Simulation summary

crystal	system	theory	remark	minimum removal energy over the sites sampled, any ligands coming from the surface [eV]
initially bare Cu(111), after adsorbing 13.7 F per nm²	removal of one surface atom as CuF(g), 0.66 nm² cell	RPBE//r2SCAN+rVV10	not checked against measurements; a rebuilt layer, which a real surface needn't reach; an upper bound	2.10
4H-SiC(0001), with one H on each top Si atom, after replacing 3.1 H per nm² by F	removal of one surface atom as SiF(g), 0.98 nm² cell	rev-vdW-DF2//r2SCAN+rVV10	not checked against measurements; an upper bound; on the hexagonally stacked one of this polytype's two terraces	9.34
Si(100)-(2×1), with one H on each dimer atom, after adsorbing 5.1 HCl per nm²	removal of one surface atom as SiCl3(g), 1.18 nm² cell	HSE06//r2SCAN+rVV10	not checked against measurements; a rebuilt layer, which a real surface needn't reach; an upper bound	2.73
initially clean anatase TiO₂(101) after substitution of 3.4 O atoms per nm², each by 2 Cl	removal of one surface atom as TiCl4(g), periodic surface cell, 1.16 nm² in area	r2SCAN+rVV10	not checked against measurements; an upper bound	3.03
initially bare TiN (100) (11.2 nm⁻² N → O)	removal of one surface atom as TiO2(g), periodic surface cell, 0.71 nm² in area	RPBE//r2SCAN+rVV10	not checked against measurements; an upper bound; the slab may be too thin	6.61
hydroxylated monoclinic ZrO₂(1̄11), with 4.5 bridging OH per nm², after replacing 4.5 OH per nm² by F	removal of one surface atom as ZrF4(g), periodic surface cell, 1.33 nm² in area	RPBE//r2SCAN+rVV10	not checked against measurements; an upper bound	4.30
Cl-substituted β-Si₃N₄(0001) (rearranged, initially clean, 2.7 N replaced per nm², 3 Cl per replaced N)	removal of one surface atom as SiCl4(g), periodic surface cell, 1.50 nm² in area	rev-vdW-DF2//r2SCAN+rVV10	not checked against measurements; a rebuilt layer, which a real surface needn't reach; an upper bound	3.30
initially bare Ge(100), with buckled dimers (p(2×2)), after adsorbing 1.6 N per nm²	removal of one surface atom as Ge(g), 1.28 nm² cell	rev-vdW-DF2//r2SCAN+rVV10	not checked against measurements; a rebuilt layer, which a real surface needn't reach; an upper bound	4.32
rearranged OH-terminated amorphous Al₂O₃ after adsorption of 5.4 HF/nm²	removal of one surface atom as H2O(g), periodic surface cell, 1.11 nm² in area	HSE06//r2SCAN+rVV10	not checked against measurements; a rebuilt layer, which a real surface needn't reach; an upper bound; one patch of a glass that a learned potential made	0.79
bare platinum (111) facet	removal of one surface atom as Pt(g), periodic surface cell, 0.80 nm² in area	r2SCAN+rVV10	not checked against measurements; an upper bound; r2SCAN+rVV10's magnetism here may be an artefact	7.40
monolayer MoS2, after adsorbing 5.7 O per nm²	removal of one surface atom as SO2(g), 1.40 nm² cell	rev-vdW-DF2//r2SCAN+rVV10	not checked against measurements; a rebuilt layer, which a real surface needn't reach; an upper bound	1.85
Br/Mo(110) with 14.3 Br atoms nm⁻² adsorbed on the originally clean surface	removal of one surface atom as MoBr3(g), periodic surface cell, 0.84 nm² in area	r2SCAN+rVV10	not checked against measurements; a rebuilt layer, which a real surface needn't reach; an upper bound	1.39
hydroxylated m-HfO₂(001) (7.6 bridging OH/nm²) after adsorption of 5.7 HF/nm²	removal of one surface atom as H2O(g), periodic surface cell, 1.05 nm² in area	r2SCAN+rVV10	not checked against measurements; a rebuilt layer, which a real surface needn't reach; an upper bound	1.12
0.25 ML O(hcp)-(2×2)/Ru(0001) + 4.0 Cl(ads) per nm²	removal of one surface atom as Ru(g), periodic surface cell, 1.01 nm² in area	r2SCAN+rVV10	not checked against measurements; a rebuilt layer, which a real surface needn't reach; an upper bound	7.75
initially bare Al(100), after adsorbing 6.3 O per nm²	removal of one surface atom as Al(g), 1.27 nm² cell	rev-vdW-DF2//r2SCAN+rVV10	not checked against measurements; a rebuilt layer, which a real surface needn't reach; an upper bound	3.82
initially clean diamond(100)-(2×1) with symmetric dimers after adsorption of 4.0 F atoms per nm²	removal of one surface atom as CF(g), periodic surface cell, 1.01 nm² in area	RPBE//r2SCAN+rVV10	not checked against measurements; an upper bound; its electronic state is in doubt; r2SCAN+rVV10's magnetism here may be an artefact	7.68
rutile SnO₂(110) pre-fluorinated to 4.7 terminal and 4.7 bridging F per nm², with 6.2 HF per nm² subsequently adsorbed	removal of one surface atom as SnF4(g), periodic surface cell, 1.29 nm² in area	r2SCAN+rVV10	not checked against measurements; a rebuilt layer, which a real surface needn't reach; an upper bound; sensitive to the slab's thickness	2.94
O/Rh(100) with 0.9 O atoms nm⁻² adsorbed on the originally clean surface	removal of one surface atom as Rh(g), periodic surface cell, 1.15 nm² in area	RPBE//r2SCAN+rVV10	not checked against measurements; an upper bound	5.20
initially bare bixbyite In₂O₃(111) surface at an adsorbed HBr coverage of 5.1 nm⁻²	removal of one surface atom as InBr3(g), periodic surface cell, 1.78 nm² in area	RPBE//r2SCAN+rVV10	not checked against measurements; a rebuilt layer, which a real surface needn't reach; an upper bound	0.65
initially bare GaAs(110), after adsorbing 3.0 Cl per nm²	removal of one surface atom as GaCl(g), 1.35 nm² cell	RPBE//r2SCAN+rVV10	not checked against measurements; a rebuilt layer, which a real surface needn't reach; an upper bound	1.62
initially clean RuAl(110) after adsorption of 23.9 H atoms per nm²	removal of one surface atom as RuH2(g), periodic surface cell, 1.00 nm² in area	rev-vdW-DF2//r2SCAN+rVV10	not checked against measurements; an upper bound; r2SCAN+rVV10's magnetism here may be an artefact	6.36
S/Ni(111) with 19.2 S atoms nm⁻² adsorbed on the originally clean surface	removal of one surface atom as Ni(g), periodic surface cell, 0.62 nm² in area	rev-vdW-DF2//r2SCAN+rVV10	not checked against measurements; a rebuilt layer, which a real surface needn't reach; an upper bound; its electronic state is in doubt	5.37
(010) surface of NiSi (indexed in Pnma with b as the shortest axis), initially clean, following adsorption of 28.3 hydrogen atoms per nm²	removal of one surface atom as Ni(g), periodic surface cell, 1.13 nm² in area	RPBE//r2SCAN+rVV10	not checked against measurements; a rebuilt layer, which a real surface needn't reach; an upper bound; the starting surface has a lower form	4.77
hydroxylated wurtzite ZnO(0001), with 5.6 bridging OH per nm², after replacing 5.5 OH per nm² by Cl	removal of one surface atom as ZnCl2(g), 1.08 nm² cell	HSE06//r2SCAN+rVV10	not checked against measurements; an upper bound; the polar slab has an unscreened field	2.86